Calculated properties

Task: estimate the r2SCAN result for the recoil ejection of Si(OH) from the surface of α-cristobalite SiO2(101) with 4.9 single silanols per nm² (recoil group: whole Si(OH), direction: outward normal, Si-O bonds to surface: 3, depth of group's Si below highest atom: 1.59 Å, cell: 1.63 nm², temperature: 0 K).
Answer: mean length of its Si-O bonds to the surface (before the kick) 1.62 Å, Si-O bond length within the group (before the kick) 1.63 Å, O-H bond length within the group (before the kick) 0.97 Å, total Bader charge of the group before recoil 2.44 e, Bader partial charge on the recoil silicon atom before it is kicked 3.23 e and pre-recoil average Bader net charge of the oxygen atoms bonded to it -1.62 e